Task: estimate the BEEF-vdW result for neutral interstitial nitrogen in PSb3Zr5 (P6_3/mcm, #193) (36-atom cell, chemical potentials of the pure elements) (remark: doubtful: it includes the strain energy of another functional's geometry).
Answer: energy of formation 0.7 eV

Q: What does r²SCAN give for neutral antisite silver on the niobium sublattice in a sheet of AgNbS4Ta (28-atom cell, chemical potentials of the pure elements)?
A: The energy of formation is 4.7 eV.

Task: estimate the r²SCAN result for neutral antisite cobalt on the nickel sublattice (next to 4 Co and 8 Ni) in CoCuNi6 (P4/mmm, #123) (32-atom cell, chemical potentials of the pure elements).
Answer: energy of formation 0.0 eV

Q: What does r²SCAN give for a neutral missing phosphorus atom in P4PdSi3 (I-42m, #121) (32-atom cell, chemical potentials of the pure elements)?
A: The energy of formation is 1.3 eV.

Task: estimate the LDA result for a neutral Ga vacancy (site 3 of 4) in Ga4Se3S (Pmc21) (32-atom cell, from the pure elements) (remark: doubtful: it includes the strain energy of another functional's geometry).
Answer: energy of formation 2.5 eV

Task: estimate the SevenNet-0 (machine-learned potential) result for a neutral missing yttrium atom in Bi2RhY (P4/nmm, #129) (32-atom cell, chemical potentials of the pure elements).
Answer: energy of formation 2.7 eV

Q: What does HSE06 give for a neutral missing oxygen atom (site 5 of 8) in O5SrTi2 (C2, #5) (48-atom cell, chemical potentials of the pure elements)?
A: The energy of formation is 5.5 eV.

Q: What does HSE06 give for a neutral missing indium atom (next to 2 As and 2 Sb) in As2In4PSb (P1, #1) (32-atom cell, chemical potentials of the pure elements) (remark: doubtful: it includes the strain energy of another functional's geometry)?
A: The energy of formation is 2.9 eV.

Task: estimate the r²SCAN+D3(BJ) result for neutral antisite indium on the gallium sublattice in ordered In0.5Ga0.5S (P6_3mc, #186) (32-atom cell, chemical potentials of the pure elements).
Answer: energy of formation 0.1 eV

Q: What does r²SCAN give for neutral antisite aluminum on the niobium sublattice (8-fold site) in AlCr4Nb5 (P4/mmm, #123) (40-atom cell, chemical potentials of the pure elements)?
A: The energy of formation is -0.9 eV.

Task: estimate the r²SCAN+SOC result for neutral interstitial tin in Au4Cu3NiSn4 (Pmmm, #47) (24-atom cell, chemical potentials of the pure elements) (remark: doubtful: it includes the strain energy of another functional's geometry).
Answer: energy of formation 2.4 eV

Task: estimate the PBEsol result for neutral antisite rhodium on the iridium sublattice (site 1 of 2) in Ir6MoRh (P-6m2, #187) (24-atom cell, chemical potentials of the pure elements).
Answer: energy of formation 0.0 eV